Computed values

Ag3PSe4 (Pmn2_1), point defect Si_Se (site 1 of 3), 12.5% Si-doped / DD-PBE0 (remark: doubtful) / total spin magnetic moment of the cell 0.500 Bohr magnetons / largest single-site spin moment (m_max) 0.122 Bohr magnetons
ordered TaSe4I0.5Cl0.5 (P1) / rev-vdW-DF2 / enthalpy of formation -0.54 eV/atom